{"compound": "CdPbNa₂Cl₆", "space_group": "R3, no. 146", "system": "+1.5% uniaxial strain along [1-100]", "method": "SevenNet-l3i5 (machine-learned potential)", "cell volume per atom [Å³/atom]": 28}
{"compound": "YCu2Ga2", "space_group": "I4/mmm", "system": "on the lattice of YZn2Ga2", "method": "PBEsol", "e-ph resistivity at 300 K (I ∥ ab) [micro-ohm cm]": 12.84, "ρ_ph(300 K) along c [micro-ohm cm]": 21.45, "electron-phonon coupling strength λ": 0.486, "electron mean free path at 300 K [nm]": 6.916}
{"compound": "ordered Mg₀.₅Zn₀.₅Se₀.₇₅Te₀.₂₅", "space_group": "Pm, no. 6", "method": "PBEsol", "low-frequency dielectric constant": 9}
{"compound": "Mg₂OS", "space_group": "Pmmn, no. 59", "system": "at 2 GPa", "method": "PET-OMat-S (machine-learned potential)", "mean κ_lat (T = 300 K) [W/m·K]": 8.903, "direction-averaged lattice contribution to the thermal conductivity at 300 K with every element isotopically pure [W/m·K]": 9.177}
{"compound": "D019 Co₃W", "space_group": "P6₃/mmc, no. 194", "system": "+3% biaxial strain in the (10-10) plane", "method": "r2SCAN", "density of states N(E) averaged over approximately E_F ± 0.2 eV [states/eV per atom]": 0.531, "spin polarisation of the electronic states near the Fermi level [%]": 3.83, "maximum spin magnetic moment on a single atom [μB]": 1.000, "strain energy [meV/atom]": 30.25, "average in-plane normal stress (+ tensile, − compressive) [GPa]": 13.69}
{"compound": "CsCl-type RuV", "system": "-3% biaxial strain in the (111) plane", "method": "r2SCAN", "density of states N(E) averaged over approximately E_F ± 0.2 eV [states/eV per atom]": 1.469, "Fermi-surface average of v_F [10⁵ m/s]": 3.294, "strain energy [meV/atom]": 32.37, "average in-plane normal stress (+ tensile, − compressive) [GPa]": -13.56}
{"compound": "ScInAl2N4", "space_group": "C2/m", "method": "evGW@r2SCAN", "calculated direct band gap [eV]": 3.896}
{"compound": "Rb4Sn3GeSb2Bi2", "space_group": "Cm", "method": "r2SCAN", "isotropic shear modulus μ (Hill approximation) [GPa]": 13.70, "Hill-averaged Young's modulus [GPa]": 34.31, "highest Gamma-point phonon wavenumber of the calculated cell [cm-1]": 189.2, "alloy formation enthalpy from the P3m1 parent compounds Rb₂Sn₂SbBi and Rb₂Ge₂SbBi [meV/atom]": 9.557, "ν (Hill average)": 0.252, "longitudinal sound velocity v_l (polycrystalline) [km/s]": 2.850}
{"compound": "MgGe₂", "space_group": "R3̄m, no. 166", "method": "HSE06", "cell volume per atom [Å³/atom]": 21}
{"compound": "MoNb", "space_group": "Cmm2, no. 35", "method": "PBEsol", "lowest zone-center optical phonon frequency (negative if imaginary) [cm-1]": 68.08, "electron-phonon coupling strength λ": 0.328, "electron mean free path at 300 K [nm]": 12.07}
{"compound": "SnRu₂Mn", "space_group": "Fm3̄m, no. 225", "method": "r2SCAN", "remark": "not the ground state", "lowest zone-center optical phonon frequency (negative if imaginary) [cm-1]": 178.7}
{"compound": "ordered Al₂Si₀.₅Ge₁.₅O₇", "space_group": "R3̄m, no. 166", "method": "r2SCAN", "effective mass of electrons [m_e]": 0.32}
{"compound": "MgIn2", "space_group": "P-62m", "method": "HSE06", "remark": "doubtful: it includes the strain energy of another functional's geometry", "ΔE_f [eV/atom]": 0.0}
{"compound": "W2InSi3", "space_group": "P4mm", "method": "HSE03", "calculated energy band gap [eV]": 0.0}
{"compound": "LuCsTeSe", "space_group": "R3m, no. 160", "method": "LDA", "hole conductivity effective mass (directional harmonic mean) [m_e]": 0.413}
{"compound": "V₂ZrB₆", "space_group": "P6/mmm, no. 191", "method": "r2SCAN", "e-ph resistivity at 300 K (I ∥ ab) [micro-ohm cm]": 12.80, "ρ_ph(300 K) along c [micro-ohm cm]": 11.26, "electron-phonon coupling strength λ": 0.335, "electron mean free path at 300 K [nm]": 8.613}